Calculated properties

InGa3N4 [P-43m], holes
functional: HSE06 + SOC
thermopower S with 1e+18 carriers/cm³ at 900 K: 788 μV/K
thermopower S with 1e+19 carriers/cm³ at 900 K: 590 μV/K
thermopower S with 1e+20 carriers/cm³ at 900 K: 392 μV/K
thermopower S with 1e+21 carriers/cm³ at 900 K: 201 μV/K

C4H6N11NaO2 [C2/c], holes
functional: HSE06 + SOC
thermopower S with 1e+18 carriers/cm³ at 900 K: 728 μV/K
thermopower S with 1e+19 carriers/cm³ at 900 K: 530 μV/K
thermopower S with 1e+20 carriers/cm³ at 900 K: 332 μV/K
thermopower S with 1e+21 carriers/cm³ at 900 K: 130 μV/K

CaZn2Sb2 [P-3m1], hole-type charge carriers
functional: HSE06 + SOC
thermopower S with 1e+18 carriers/cm³ at 900 K: -81 μV/K
thermopower S with 1e+19 carriers/cm³ at 900 K: 88 μV/K
thermopower S with 1e+20 carriers/cm³ at 900 K: 140 μV/K

BaYAgSe3 [Cmcm], holes
functional: HSE06 + SOC
thermopower S with 1e+18 carriers/cm³ at 900 K: 624 μV/K
thermopower S with 1e+19 carriers/cm³ at 900 K: 427 μV/K
thermopower S with 1e+20 carriers/cm³ at 900 K: 241 μV/K
thermopower S with 1e+21 carriers/cm³ at 900 K: 94 μV/K

marcasite-type cobalt diarsenide, hole-type charge carriers
functional: HSE06 + SOC
thermopower S with 1e+18 carriers/cm³ at 900 K: -4 μV/K
thermopower S with 1e+19 carriers/cm³ at 900 K: -4 μV/K
thermopower S with 1e+20 carriers/cm³ at 900 K: -4 μV/K
thermopower S with 1e+21 carriers/cm³ at 900 K: -1 μV/K

Cs2AgSbCl6 double perovskite [Fm-3m], holes
functional: HSE06 + SOC
thermopower S with 1e+18 carriers/cm³ at 900 K: 656 μV/K
thermopower S with 1e+19 carriers/cm³ at 900 K: 458 μV/K
thermopower S with 1e+20 carriers/cm³ at 900 K: 263 μV/K
thermopower S with 1e+21 carriers/cm³ at 900 K: 80 μV/K

Tl2Pt2O7 [Fd-3m], holes
functional: r²SCAN + SOC
remark: The undoped crystal's own electrons and holes change the coefficient by 10 μV/K or more up to 10¹⁹ per cm³ at 900 K, and the second set's often at heavier doping and lower temperature too. Those values hang on the gap, and on giving electrons and holes the same relaxation time. r2SCAN usually makes a gap too narrow. HSE06 gives these bands a gap of 1.70 eV
thermopower S with 1e+18 carriers/cm³ at 900 K: 137 μV/K
thermopower S with 1e+19 carriers/cm³ at 900 K: 495 μV/K
thermopower S with 1e+20 carriers/cm³ at 900 K: 314 μV/K
thermopower S with 1e+21 carriers/cm³ at 900 K: 147 μV/K

ZnBeTe2 [I-42d], n-type conduction
functional: r²SCAN + SOC
thermopower S with 1e+18 carriers/cm³ at 900 K: -666 μV/K
thermopower S with 1e+19 carriers/cm³ at 900 K: -469 μV/K
thermopower S with 1e+20 carriers/cm³ at 900 K: -284 μV/K
thermopower S with 1e+21 carriers/cm³ at 900 K: -146 μV/K

Cs2Pt3S4 [Fmmm], hole-type charge carriers
functional: HSE06 + SOC
thermopower S with 1e+18 carriers/cm³ at 900 K: 749 μV/K
thermopower S with 1e+19 carriers/cm³ at 900 K: 551 μV/K
thermopower S with 1e+20 carriers/cm³ at 900 K: 354 μV/K
thermopower S with 1e+21 carriers/cm³ at 900 K: 168 μV/K

BaCu2O2 [I41/amd], holes
functional: r²SCAN + SOC
thermopower S with 1e+18 carriers/cm³ at 900 K: 774 μV/K
thermopower S with 1e+19 carriers/cm³ at 900 K: 577 μV/K
thermopower S with 1e+20 carriers/cm³ at 900 K: 381 μV/K
thermopower S with 1e+21 carriers/cm³ at 900 K: 204 μV/K

Y3Rh9Sn3Si2 [P-62m], hole-type charge carriers
functional: r²SCAN + SOC
remark: The undoped crystal's own electrons and holes change the coefficient by 10 μV/K or more up to 10²¹ per cm³ at 300 K, up to 10²¹ at 600 K and up to 10²¹ at 900 K, and the second set's often at heavier doping and lower temperature too. Those values, of which some even have their sign reversed, hang on the overlap, and on giving electrons and holes the same relaxation time. HSE06 gives these bands no gap
thermopower S with 1e+18 carriers/cm³ at 900 K: -12 μV/K
thermopower S with 1e+19 carriers/cm³ at 900 K: -12 μV/K
thermopower S with 1e+20 carriers/cm³ at 900 K: -10 μV/K
thermopower S with 1e+21 carriers/cm³ at 900 K: 8 μV/K

TbP [Fm-3m], electrons
functional: hybrid DFT (HSE06)
thermopower S with 1e+18 carriers/cm³ at 900 K: -13 μV/K
thermopower S with 1e+19 carriers/cm³ at 900 K: -13 μV/K
thermopower S with 1e+20 carriers/cm³ at 900 K: -18 μV/K
thermopower S with 1e+21 carriers/cm³ at 900 K: -42 μV/K